DFT results

crystal; functional; remark; result
loss of one H atom from adsorbed CHCHCHCHC to the Ir(111) surface, leaving CCHCHCHC* and H*; harmonic transition-state theory on rev-vdW-DF2; this method missed its lab check on barriers; "log10 of the forward rate constant in s⁻¹ (200 °C) 9.1; log10 of the forward rate constant in s⁻¹ (300 °C) 9.9; log10 of the forward rate constant in s⁻¹ (400 °C) 10.5; log10 of the backward rate constant in s⁻¹ (300 °C, per site at unit coverages) 6.2"
the reaction Ru(C2H4)Cl(CO)3* → RuCl(CO)3* + C2H4* on Ru(0001); harmonic transition-state theory on r2SCAN+rVV10//rev-vdW-DF2; "the same calculation in rev-vdW-DF2 missed its lab check on barriers; a ligand is bound by another atom than usual; only an estimate, as no saddle converged"; "log10 of the forward rate constant in s⁻¹ (200 °C) 4.5; log10 of the forward rate constant in s⁻¹ (300 °C) 6.2; log10 of the forward rate constant in s⁻¹ (400 °C) 7.5"
the reaction CCHCHCHCCHCH2CO* → CH2CHCCHCHCHC* + CO* on Rh(111); harmonic transition-state theory on RPBE//rev-vdW-DF2; -; "log10 of the forward rate constant in s⁻¹ (200 °C) 4.8; log10 of the forward rate constant in s⁻¹ (300 °C) 6.3; log10 of the forward rate constant in s⁻¹ (400 °C) 7.4; log10 of the backward rate constant in s⁻¹ (300 °C, per site at unit coverages) -4.0"
the reaction CHNH* → CH* + NH* on Mo(111); harmonic transition-state theory on optB88-vdW//rev-vdW-DF2; the same calculation in rev-vdW-DF2 missed its lab check on barriers; "log10 of the forward rate constant in s⁻¹ (200 °C) 9.2; log10 of the forward rate constant in s⁻¹ (300 °C) 9.8; log10 of the forward rate constant in s⁻¹ (400 °C) 10.3; log10 of the backward rate constant in s⁻¹ (300 °C, per site at unit coverages) 1.7"
dissociation of adsorbed OH into adsorbed H and O on Al/Ni-terminated NiAl(110); harmonic transition-state theory on rev-vdW-DF2; this method missed its lab check on barriers; "log10 of the forward rate constant in s⁻¹ (200 °C) 4.8; log10 of the forward rate constant in s⁻¹ (300 °C) 6.1; log10 of the forward rate constant in s⁻¹ (400 °C) 7.1; log10 of the backward rate constant in s⁻¹ (300 °C, per site at unit coverages) 2.7"
dissociation of adsorbed SiFI3 into SiI3* and F* on Si-terminated TaSi2(10-12); harmonic transition-state theory on r2SCAN+rVV10//rev-vdW-DF2; "the same calculation in rev-vdW-DF2 missed its lab check on barriers; the path may rise further; only an estimate, as no saddle converged; further bonds break past the saddle"; "log10 of the forward rate constant in s⁻¹ (200 °C) 8.1; log10 of the forward rate constant in s⁻¹ (300 °C) 8.8; log10 of the forward rate constant in s⁻¹ (400 °C) 9.3; log10 of the backward rate constant in s⁻¹ (300 °C, per site at unit coverages) 1.2; log10 of the reaction probability per collision from the gas (300 °C) -3.3"